Computed values

Q: What does HSE06 on r2SCAN geometries give for cubic BN (F-43m) with Se at 3.12% of the N positions and a dopant density of 2.7 × 10²¹ /cm³ (periodic array of neutral dopants, at the undoped r2SCAN lattice, no spin-orbit coupling) (remark: not checked against measurements)?
A: The Fermi energy above the conduction band edge for jellium doping of the pure host to the same electron density is 0.790 eV.

Q: What does r2SCAN meta-GGA give for N trapped at a vacancy of Si in CoSi [P213] (N next to 3 Co) (remark: rough, from a coarse k-mesh)?
A: The defect relaxation volume is 0.9 Å³.

Task: estimate the harmonic transition-state theory on RPBE//rev-vdW-DF2 result for CH₃OH* → CH₂OH* + H* on Mo(110) precovered with 10.7 O/nm² (1.12 nm² cell) (remark: the layer has a lower arrangement that the search missed).
Answer: log10(kf/s⁻¹) at 200 °C -1.0, log10(kf/s⁻¹) at 300 °C 1.3 and log10(kf/s⁻¹) at 400 °C 2.9

Task: estimate the r2SCAN meta-GGA result for an O atom (bonded to 3 In and 1 Ga; 2.55 Å from the defect) at interstitial H (charge -1; as H on metal; nearest metals Ga at 1.6 Å, Ga at 2.9 Å, In at 2.9 Å, In at 3.0 Å and Ga at 3.2 Å) in amorphous ternary oxide containing indium and gallium in a mole ratio of 3 to 1 (remark: such values missed their lab check; a learned potential made the glass; usually not the lowest form at this charge).
Answer: ¹⁷O quadrupolar coupling constant C_Q 1.48 MHz and ηQ 0.65

Task: estimate the r2SCAN on HSE06 geometries result for the (B_C + Ga_Si) complex in 4H-SiC (4H polytype, charge -1, spin 1/2, on the hexagonal site of Si and the quasi-cubic site of C, about Cs symmetry, nucleus: C with 3 Si at 1.85 to 1.86 Å and 1 Ga at 1.98 Å, 3.28 Å from the atom with the most spin, mean of 2 alike).
Answer: Voronoi atomic spin population ρ 0.055 electrons

Task: estimate the DD-RSH-CAM result for Ba_In in ordered In₀.₂₅Al₀.₇₅P [P4̄3m] (an ordered alloy) (remark: this method missed its lab check).
Answer: transition level ε(+/0) measured from the VBM 0.88 eV, transition level ε(+/0) measured down from the CBM 1.67 eV, transition level ε(0/-) measured from the VBM 1.12 eV and transition level ε(0/-) measured down from the CBM 1.43 eV

Task: estimate the r2SCAN meta-GGA result for antipolar orthorhombic Pbca Hf₀.₂₅Zr₀.₇₅O₂ with a calcium cation fraction of 6.25% and a compensating oxygen-vacancy concentration of 3.12% of O sites (stress-free, one quasi-random Zr23Hf7Ca2O62 cell) (remark: not checked against measurements).
Answer: short lattice constant of the pseudocubic cell 5.038 Å, middle pseudocubic lattice parameter 5.129 Å and max(apc, bpc, cpc) 5.276 Å

Q: What does PBEsol on HSE06 geometries give for Bi_Si in Si (charge 0, spin 1/2, about Td symmetry, nucleus: Si with 3 Si at 2.33 Å and 1 Bi at 2.63 Å, with the most spin, mean of 4 alike) (remark: the cell is far too small for this state; the isotropic part lacks core polarization)?
A: The A_iso(²⁹Si) is -2.67 MHz and the ²⁹Si dipolar hyperfine coupling T (A∥ = a_iso + 2T) is -4.23 MHz.

Task: estimate the r2SCAN meta-GGA result for a Zn atom (bonded to 4 O; 2.56 Å from the defect) at interstitial H (charge -1; as a hydroxyl; nearest metals Ga at 2.3 Å, Zn at 2.3 Å, Zn at 2.6 Å, Zn at 2.7 Å and Zn at 2.8 Å) in amorphous mixed oxide of indium, gallium and zinc in the atomic proportions 1:3:6 (remark: such values missed their lab check; a learned potential made the glass; metals trap two of the electrons, and in HSE06 such forms are almost never as stable as charge +1).
Answer: ⁶⁷Zn C_Q -20.2 MHz and ηQ 0.84

Task: estimate the HSE06 on r2SCAN geometries result for an O atom (bonded to 2 In and 1 Zn; 3.71 Å from the defect) at an O vacancy holding one H (charge -1; as H on metal; the missing O was bonded to 1 In and 3 Zn; nearest metals Zn at 1.9 Å, Zn at 2.1 Å, In at 2.3 Å, Zn at 2.4 Å and Zn at 2.8 Å) in amorphous In-Zn oxide (In:Zn = 1:2) (remark: such values missed their lab check; a learned potential made the glass; it may ionize in a larger cell; metals trap two of the electrons, and in HSE06 such forms are almost never as stable as charge +1).
Answer: ¹⁷O quadrupolar coupling constant C_Q 3.75 MHz

Q: What does ωB97X-D3(BJ) give for the product-side complex in the gas-phase protolytic ligand exchange AlH₂F + H₂ → AlH₃ + HF (singlet)?
A: The entropy change from the isolated reactants at 298 K and 1 bar is -93.1 J/(mol K) and the q_Hirshfeld (first reactant fragment) is -0.07 e.

Q: What does r2SCAN ΔSCF on r2SCAN+rVV10 geometries give for a C atom (in a molecule with no bond to the surface; bonded to 2 H, N and C; one of 8 alike) of intact adsorbed Hf(NEt2)4 on hydroxylated α-Al₂O₃(0001) slab carrying 15.3 bridging OH groups per square nanometer of surface (coverage 0.73 per nm²) (remark: its lab check passed, but had no case like this)?
A: The C 1s core-level binding energy (CLBE, from the surface's pre-adsorption vacuum level, aligned to one measured peak) is 289.93 eV.

Q: What does DD-RSH-CAM give for Mnᵢ in hexagonal CdSe (remark: this charge state isn't settled)?
A: The distance between Mn and its nearest neighbor Se in the +2 charge state is 2.75 Å.

Task: estimate the LAK on r2SCAN geometries result for a Zn atom (bonded to 4 O; 3.90 Å from the defect) at an O vacancy holding one H (charge +1; as H on metal; the missing O was bonded to 1 In and 3 Zn; nearest metals Zn at 1.9 Å, Zn at 2.3 Å, Zn at 2.5 Å, In at 2.8 Å and Zn at 3.8 Å) in amorphous In-Ga-Zn oxide (In:Ga:Zn = 2:1:2) (remark: such values missed their lab check; a learned potential made the glass).
Answer: ⁶⁷Zn C_Q 15.7 MHz

Q: What does r2SCAN meta-GGA give for the recoil ejection of HfF from the surface of fluorinated monoclinic HfO₂ (001) bearing 7.6 bridge-bonded F/nm², then modified by 5.7/nm² substitutions of 2 F for an O (kick along the outward normal to the group HfF as a whole, which has 2 Hf-O and 5 Hf-F bonds to the surface and whose Hf lies 1.61 Å below the highest atom, 1.06 nm² cell at 0 K)?
A: The mean d_Hf-O to the surface prior to the kick is 2.38 Å, the mean d_Hf-F to the surface prior to the kick is 2.13 Å, the Hf-F bond distance internal to the group, pre-kick is 1.88 Å, the Σq_Bader of the group before the kick is 2.14 e, the initial Bader charge of the Hf recoil atom is 2.79 e and the average QTAIM charge of the F atoms directly bonded to it before the impulse is -0.74 e.

Task: estimate the RPBE ΔSCF on r2SCAN+rVV10 geometries result for a Cl atom (bonded to Mo, and to Rh of the surface; one of 2 alike) of intact adsorbed MoOCl4 on bare Rh(111) (coverage 1.01 per nm²) (remark: its lab check passed, but had no case like this; at best metastable, as a reacted form is lower).
Answer: EB(Cl 2p3/2) (EF = 0, calibrated to one experimental line) 198.34 eV

Q: What does rev-vdW-DF2//r2SCAN+rVV10 give for the etch step (*N)2(*NH)SiCl + HF(g) + H2O(g) → (*N)2SiClF + *NH2 + H2O(g) (HF breaking the Si-N back bond (to *NH), with H2O as the proton's relay) on β-Si3N4(0001) with 6.0 Cl and 6.0 NH per nm² (1.50 nm² cell) (remark: not checked against measurements)?
A: The energy change on co-adsorbing the two unreacted molecules (negative means bound) is -0.67 eV.

Q: What does HSE06+D3(BJ) give for the O interstitial near the amorphous HfO₂/monolayer MoS₂ interface (0.4 Å into the monolayer MoS2 from interface 1, bonded to 3 Hf at charge +1, bonded to 3 Hf at charge -2) (remark: one site in one model; the defect moves or rebonds away from this site; its depth differs with its charge; this method missed its lab check)?
A: The A_iso(17O) of the atom with the highest spin population, q = +1 is -52.9 MHz.

Q: What does r2SCAN meta-GGA give for an In atom (bonded to 6 O; 2.68 Å from the defect) at interstitial H (charge +1; as a hydroxyl; nearest metals In at 2.7 Å, Zn at 2.7 Å, Zn at 2.8 Å, In at 2.8 Å and In at 2.9 Å) in amorphous In-Ga-Zn oxide (In:Ga:Zn = 4:1:1) (remark: not checked against measurements; a learned potential made the glass; without the cell's charged background, about 0.2 eV higher per unit of positive charge; with the core hole its sign may differ)?
A: The In 1s binding energy shift without final-state effects, relative to the In average in the defect-free film is -0.05 eV and the initial-state ΔBE(In 1s) vs. the same atom without the defect is 0.13 eV.

Q: What does HSE06 hybrid DFT give for the (Ta_Zr + V_O) complex in monoclinic ZrO₂ [P2₁/c] (charge 0, spin 1/2, on the O site with 4 Zr at a mean 2.21 Å, about C1 symmetry, nucleus: Zr with 7 O at 2.05 to 2.27 Å, 3.42 Å from the atom with the most spin)?
A: The Voronoi atomic spin population ρ is 0.008 electrons, the atomic s spin population ρs (PAW sphere) is 0.002 electrons and the d-projected spin magnetization within the atom's PAW sphere is 0.006 electrons.

Q: What does ωB97M-V/SMD//B3LYP-D4 with no outer waters give for the aqueous half-reaction [WOF5(OH)]²⁻ + H⁺ + e⁻ ⇌ [WOF5]²⁻ + H2O (remark: this method missed its lab check; the method's mean absolute error on like measurements is 0.49 V)?
A: The standard potential E° vs. SHE is 0.43 V.

Q: What does r2SCAN+rVV10 give for one O atom on suspended monolayer hexagonal BN with a tetravacancy of one B and its three bonded neighbours (remark: barely checked against measurements)?
A: The adsorption energy at the most favorable site (isolated-atom reference, positive if exothermic) is 9.36 eV, the deepest-site energy with respect to half an O₂ molecule is -6.56 eV and the deepest-site energy with respect to the adsorbed atom on the undefected layer is -7.82 eV.

Q: What does r2SCAN meta-GGA give for RuSi [Pm-3m] (in tension along [210], other stresses relaxed) (remark: past the first instability in r2SCAN)?
A: The d_min(Ru–Ru) at peak stress (neighbor pairs of the unstrained lattice) is 2.85 Å, the longest Ru–Ru bond length at peak stress (bonds as defined in the unstrained crystal) is 3.32 Å, the d_min(Si–Si) at peak stress (neighbor pairs of the unstrained lattice) is 2.85 Å, the longest Si–Si bond length at peak stress (bonds as defined in the unstrained crystal) is 3.32 Å, the shortest interatomic distance d(Ru–Si) at the highest stress for pairs that were neighbours before straining is 2.43 Å and the largest separation of initially neighbouring ruthenium and silicon atoms at the highest stress reached is 2.83 Å.

Q: What does RPBE give for GaSb [F4̄3m] (in tension along [210], other stresses relaxed) (remark: not checked against measurements)?
A: The ε_eng at peak tensile stress is 25 %.